Calculated properties

compound	system	functional	remark	result
amorphous SiO2 with a free OH density of 1.4 nm⁻²	etch step (*O)SiF3 + HF(g) + NH3(g) → *OH + NH3(g) + SiF4(g) (HF breaking the last Si-O back bond, with NH3 as the proton's relay; once the site has reacted with 2 HF), at the Si that starts bonded to F at 1.56, F at 1.57, F at 1.58 and O at 1.59 Å, whose 1.59 Å bond breaks, 1.45 nm² cell	RPBE//r2SCAN+rVV10	r2SCAN+rVV10 missed its lab check on barriers; a barrierless path may exist; a higher saddle may lie on the way; one patch of a glass that a learned potential made; one site of one small amorphous model; the saddle covers only a later part of the step; the saddle covers only part of the step; the surface is metastable, as it has a lower form	reverse barrier (from the adsorbed products) 0.27 eV
amorphous In-Ga-Zn oxide (In:Ga:Zn = 3:2:1)	O atom (bonded to 2 In and 1 Ga at 1.90 to 2.13 Å), defect-free, quenched sample 5	r2SCAN with semicore states	such values missed their lab check; a learned potential made the glass	quadrupole coupling C_Q of ¹⁷O 5.11 MHz
polar Pca2₁ HfO2 containing Y on 6.25% of cation sites together with compensating O-site vacancies on 1.56% of O sites	(111) film at -3% biaxial strain, one quasi-random Hf30Y2O63 cell, uniform polarization reversal with the polar and spacer layers swapping roles	HSE06 on r2SCAN+rVV10 geometries	not checked against measurements	switching barrier 37.0 meV per formula unit
monoclinic HfO2(-111) hydroxylated with 2.3 nm⁻² terminal OH and 2.3 nm⁻² bridging OH	one impact of a neutral 25 eV Ar atom, incident along the normal, aimed at a point 0.1 Å from the highest Hf atom, on a line that passes 1.78 Å from O 0.7 Å below the top and 0.10 Å from Hf 1.7 Å below the top, slab at 0 K, depths below the host's highest atom, negative above it	r2SCAN molecular dynamics	the total energy wasn't well conserved; one trajectory, not a mean	gain in potential energy (at 1.2 fs) -0.03 eV; gain in potential energy (at 7.1 fs) -0.04 eV; gain in potential energy (at 13 fs) 0.10 eV; gain in potential energy (at 18.9 fs) 1.13 eV; gain in potential energy (at 26.2 fs) 11.03 eV; gain in potential energy (at 30.2 fs) 20.35 eV
a single Pt adatom at an A step (with a square microfacet) of Ir(111)	-	transition-state theory on RPBE with r2SCAN+rVV10's prefactor	the same calculation in r2SCAN+rVV10 missed its lab check on barriers	rate per path of hopping on the terrace (25 °C) 6.8e+07 s⁻¹; rate per path of hopping on the terrace (100 °C) 5.2e+08 s⁻¹; rate per path of hopping on the terrace (250 °C) 5.3e+09 s⁻¹; rate per path of hopping on the terrace (400 °C) 1.9e+10 s⁻¹
SiH2Cl* dissociation to SiHCl* + H* on the Ti5Si3(0001) surface exposing both Si and Ti	-	harmonic transition-state theory on optB88-vdW//rev-vdW-DF2	the same calculation in rev-vdW-DF2 missed its lab check on barriers; the program warned about an electronic state	log10 of the forward rate constant in s⁻¹ (200 °C) 9.3; log10 of the forward rate constant in s⁻¹ (300 °C) 10.0; log10 of the forward rate constant in s⁻¹ (400 °C) 10.4; log10 of the backward rate constant in s⁻¹ (300 °C, per site at unit coverages) 2.8
reaction Al(EtCp)(CH3)2* → Al(CH3)2* + (EtCp)* on Al/Ir-terminated IrAl(110)	-	rev-vdW-DF2	this method missed its lab check; an adsorbate's ring lies on the surface, and has nearly left its metal	activation barrier from the adsorbed reactant 0.63 eV
hydroxylated α-Al2O3(0001), with 15.3 bridging OH per nm²	reaction O-H* + VOCl3 → O-VOCl2* + HCl (first ligand exchange), 1.37 nm² cell	HSE06-D3(BJ)//r2SCAN+rVV10	r2SCAN+rVV10 missed its lab check on barriers; a higher saddle may lie on the way; the saddle covers only a later part of the step	activation barrier (from the start of the path) 0.31 eV; transition-state energy (relative to the separated reactants) -0.83 eV